DFT results

When the In–Si complex (In_Hf–Si_Hf) in baddeleyite-type HfO₂ (charge -1, C1 symmetry, local vibrational mode: the highest of 2, mainly a stretch of O-Si) is calculated with RPBE at r²SCAN's lattice (remark: its lab check passed, but had no case like this), the wave number within the harmonic approximation is 948 cm-1.
When the intermediate in the aqueous oxidation of the Si-Si bond of SiH2(OH)-SiH2F (a cluster model of silicon) by peracetic acid (3 further explicit waters, etchant at 1 mol/L, multistep oxidation; at this point: with the bond whole) is calculated with B3LYP-D4/C-PCM, the Si–Si distance to the leaving group is 2.354 Å.
When a free-standing (100) film of 6 cation layers cut from polar orthorhombic (Pca21) Hf0.5Zr0.5O2 (polar axis c, Hf and Zr in alternate planes, with 3 H2O taken up on each face per 26 Å² cell) is calculated with r²SCAN+rVV10 (remark: not checked against measurements), the layer-resolved ECoN, cation layer 1 from the positive (P+) polar surface is 6.6, the layer-resolved ECoN, cation layer 2 from the positive (P+) polar surface is 6.7, the layer-resolved ECoN, cation layer 3 from the positive (P+) polar surface is 6.8, the layer-resolved ECoN, cation layer 4 from the positive (P+) polar surface is 6.8, the layer-resolved ECoN, cation layer 5 from the positive (P+) polar surface is 6.8 and the layer-resolved ECoN, cation layer 6 from the positive (P+) polar surface is 6.8.
When gaseous BMeBr2⁻ (doublet, anion of: dibromo(methyl)borane) is calculated with ωB97X-D3(BJ), the boron–carbon distance is 1.592 Å, the B–Br distance (center to ligand) is 2.042 Å, the bromine–boron–bromine angle is 111 ° and the Br–B–C angle is 113 °.
We ran transition-state theory on rev-vdW-DF2//r²SCAN+rVV10 on the reaction HfCl4 → HfCl3* + Cl* at a full inhibitor layer of (dimethylamino)trimethylsilane (bound by SiMe3(NMe2) → SiC5H14N* + ½ H2; 2.0 per nm²) on Cu (100), bare (1.01 nm² periodic slab, gas held at 10 Pa) (remark: not checked against measurements; from a constrained structure, not a true saddle; the inhibitors move aside, over an unknown barrier; the top may be a constrained point on the way into the layer; with estimated vibrations) and found that its activation energy of the reaction from the adsorbed state, from the local Arrhenius slope at 250 °C is 1.09 eV, its log10 of the first-order rate constant for reaction of the adsorbed species, in s⁻¹, at 250 °C is 3.0, its log10 of the reverse rate constant in s⁻¹ at 250 °C is 3.5 and its log10 of the site-normalized forward reaction rate in s⁻¹ at 250 °C, treating the reaction as irreversible is -2.7.
We ran rev-vdW-DF2 on C–H scission of CpH* to (Cp)* and H* over the NiSi(111) facet terminated by nickel and silicon (remark: this method missed its lab check) and found that its forward activation barrier from the adsorbed reactant is 0.87 eV and its transition-state energy relative to the gas-phase reactant is -1.11 eV.
We ran r2SCAN meta-GGA on WN in Pm3̄m and found that its ΔHf is -0.5 eV atom⁻¹. Experimentally, WN (phase not stated) has a formation enthalpy of -24 kJ/mol.
When a C atom (in CO; bonded to O, and to 3 W of the surface) of reacted W(CO)6 (split into C5O5W (on W) and CO (on W)) on bare (110)-oriented tungsten surface (adsorbate coverage of 0.88 per nm²) is calculated with r²SCAN on r²SCAN+rVV10 geometries (remark: other products may be lower), the Bader effective charge of carbon in the ground state is 0.08 e, the atoms-in-molecules (AIM) charge on C with the core vacancy present and its charge counted is -0.52 e and the number of electrons gained by the adsorbate on core-hole formation from Bader analysis, which overestimates the charge transfer is 1.11.
When L21 Au₂ScAl ((111) single crystal, transport along [101̄], fully diffuse surface scattering (p = 0)) is calculated with r²SCAN + a Boltzmann size-effect model (remark: not checked against measurements; its bulk resistivity comes from a calculation that missed its lab check; the phonons aren't converged; the lattice has imaginary phonons at 295 K in one or more functionals), the ρ(295 K) of a square wire, w = h = 5 nm is 66.1 uOhm cm, the ρ(295 K) of a square wire, w = h = 10 nm is 53.6 uOhm cm and the ρ(295 K) of a square wire, w = h = 20 nm is 47.7 uOhm cm.
When gaseous (SiF3)2O (name: hexafluorodisiloxane) is calculated with CCSD(T)//ωB97X-D3(BJ), the vertical ionization energy is 14.74 eV and the adiabatic ionization energy is 13.31 eV.
When the reaction PH3(g) → PH2* + H* (dissociative adsorption) at the two atoms of one dimer (bare Ge and bare Ge) on clean Si₀.₇₅Ge₀.₂₅(001)-(2×1) surface, pseudomorphically strained to Si (−1.0% strain) (2.36 nm² slab cell) is calculated with transition-state theory on RPBE//r²SCAN+rVV10 (remark: r2SCAN+rVV10 missed its lab check on barriers; one random arrangement of the alloy; the adsorbed state is at another site), the log10 of the rate coefficient in s⁻¹ for crossing the barrier out of the adsorbed state at 400 °C is 4.8, the log10 of the rate coefficient in s⁻¹ for crossing the barrier out of the adsorbed state at 600 °C is 6.5, the log10 of the rate coefficient in s⁻¹ for crossing the barrier out of the adsorbed state at 800 °C is 7.6 and the log10 of the rate coefficient in s⁻¹ for crossing the barrier out of the adsorbed state at 1000 °C is 8.4.
When interstitial H in a non-crystalline In-Ga-Zn mixed oxide (In:Ga:Zn = 1:3:6 by moles of metal) (charge state q = -1, hydroxyl with r(O–Zn) = 1.96, 1.96 Å and r(H···O) = 1.85 Å to the next O) is calculated with r2SCAN meta-GGA (remark: a learned potential made the glass; this method's wavenumbers just missed their lab check), the ω(O-H), harmonic stretch is 3525 cm-1, the O–H bond length is 0.974 Å and the Bader charge on H is 0.57 e.